Calculated properties

Ca2Ir3In9 in #63 was studied in r²SCAN, where its average volume per atom equals 21.4 A^3/atom.